| compound | symmetry | theory | theoretical energy gap [eV] |
|---|---|---|---|
| Al15C8BiS8 | C2, No. 5 | r²SCANh | 0.70 |
| antiperovskite La3SnC | - | r²SCAN+rVV10 | 0.00 |
| CuC3N3H4Br | P-1, No. 2 | HSE06 hybrid DFT | 3.87 |
| Ga24WB7N32 | P1, No. 1 | HSE06 hybrid DFT | 1.26 |